{"compound": "ordered Mg0.5Zn0.5O", "space_group": "P3m1, #156", "system": "(11-20) facet, 9.9 Å thick film", "method": "LDA", "VBM depth below vacuum [eV]": 6.08}
{"compound": "SiS2", "system": "slab cut parallel to the (110) plane, approx. thickness 14 Å, Se instead of the outermost S", "method": "PBE", "VBM depth below vacuum [eV]": 6.34}
{"compound": "ordered AlTe0.5Se0.5", "system": "2D form", "method": "MS2", "remark": "doubtful", "VBM depth below vacuum [eV]": 5.43}
{"compound": "Hg2OI", "space_group": "C2/c", "system": "sheet, 2 layers", "method": "PBE+D3(BJ)", "remark": "doubtful: the cells may differ in a second way, such as a distortion that only some of them made, so their differences needn't come from the stated change", "VBM depth below vacuum [eV]": 6.00}
{"compound": "Au2SO4", "space_group": "Fddd", "system": "sheet, 1 layer", "method": "HSE06", "VBM depth below vacuum [eV]": 6.45}
{"compound": "AlN", "system": "(11-20) facet, 9.4 Å thick film", "method": "vdW-DF-C09", "VBM depth below vacuum [eV]": 5.94, "observed": "AlN (P63mc): ionisation energy = 9.5 eV (air-exposed epitaxial film, unchanged after sputter and anneal, synchrotron ARUPS)"}
{"compound": "WMoO6", "space_group": "Pm", "system": "sheet, 2 layers", "method": "PBE", "remark": "doubtful", "VBM depth below vacuum [eV]": 7.57}
{"compound": "ordered W0.5Mo0.5Se1.5Te0.5", "space_group": "C2/m, #12", "system": "2D form, thickness 1 layer", "method": "HSE06", "remark": "doubtful", "VBM depth below vacuum [eV]": 5.68}
{"compound": "ordered Ga0.5Al1.5S3", "space_group": "Cm, #8", "system": "(010) facet, 5.4 Å thick film", "method": "HSE06@PBE", "VBM depth below vacuum [eV]": 6.63}
{"compound": "TaGe2Sb", "space_group": "R3m", "system": "(11-20) surface, 3.7 Å film", "method": "PBEsol", "VBM depth below vacuum [eV]": 4.91}
{"compound": "monoclinic ZrO2", "system": "(010) facet, 10.4 Å thick film", "method": "PBE", "remark": "doubtful: the cell's symmetry or starting geometry may have kept it from a lower structure", "VBM depth below vacuum [eV]": 3.55}
{"compound": "InAs", "system": "slab cut parallel to the (110) plane, approx. thickness 9 Å, N instead of the outermost As", "method": "HSEsol", "VBM depth below vacuum [eV]": 5.31}
{"compound": "InAlZnO4", "space_group": "R3m", "system": "(11-20) surface, 4.9 Å film", "method": "PBE+D3", "VBM depth below vacuum [eV]": 5.76}
{"compound": "MgCdZnO3", "space_group": "P3m1, #156", "system": "(11-20) facet, 9.4 Å thick film", "method": "PBE", "VBM depth below vacuum [eV]": 5.11}
{"compound": "Sn2GeSe6", "system": "neutral tin-site vacancy in a sheet, 27 atoms per supercell", "method": "PBEsol", "remark": "doubtful", "VBM depth below vacuum [eV]": 5.42}
{"compound": "CdZnCl4", "space_group": "C2/m", "system": "sheet, 2 layers", "method": "HSE06@PBE", "VBM depth below vacuum [eV]": 8.78}